At the GGA-PBE level, the (1 0 0) face of orthorhombic ordered Sn0.5Si0.5O2 in Pmn21, orthorhombic (thickness t = 9.0 Å) shows a mean NN distance of 1.820 angstrom, a film thickness (nucleus to nucleus) of 8.332 angstrom and a shortest interatomic contact of 1.653 angstrom.
At the r²SCAN+rVV10 level, an ultrathin sheet of trigonal Pt4O4SeS3 in P3m1, trigonal (number of layers: 2) shows a cleavage energy of 1.00 J/m^2.
At the GGA-PBEsol level, the (0 0 1) face of monoclinic Cr3Se4 in C2/m, monoclinic (thickness t = 17.2 Å) shows an electronic DOS in a window of about ±0.2 eV centered on the Fermi energy of 0.368 states/eV per atom, a spin polarisation of the electronic states near the Fermi level of 95.30 % and a maximum local spin moment of 3.619 μ_B.
At the SevenNet-0 (machine-learned potential) level, a neutral Tl vacancy in Cu2TlTe2 in I4/mmm (25-atom cell, from the pure elements) shows a formation energy E_f of 0.50 eV.
At the GGA-PBEsol level, the point defect Pd_Pt (site 2 of 8) in monoclinic ordered PtGe0.5Si0.5 in Pm, monoclinic (substituted fraction x = 1/16) shows a substitutional energy of -0.01 eV.
According to r²SCAN, monoclinic PtCu6 intermetallic in C2/m, monoclinic has an electronic DOS in a window of about ±0.2 eV centered on the Fermi energy of 0.305 states/eV per atom.
At the r²SCAN+D3(BJ) level, a sheet of WSeTe in P63mc (4 layers) (remark: doubtful) shows a work function Φ of 5.48 eV.
According to r²SCAN, the (1 1 0) face of tetragonal Ti2ZrN2O in I4mm, tetragonal (thickness t = 10.9 Å) has a surface energy of 1.24 J/m^2.
According to LDA, the (010) surface of TaTiO4 in Cmmm (13.6 Å film) has a work function Φ of 4.70 eV.
According to HSE, the (110) surface of tetragonal GeS2 in I-42d (9.8 Å film) has a calculated bandgap of 3.09 eV. In the lab, bulk GeS2 (amorphous) shows an optical gap of 3.07 eV (298 K, Tauc gap).
According to revTPSS, orthorhombic yttrium aluminum indium nitride YAl2InN4 in Cmmm, orthorhombic has a volume per atom of 11.5 Å3/atom.
According to PBE+D4, monoclinic Ga3Tl3Se5Te in Cm, monoclinic has a heat of formation of -0.33 eV per atom.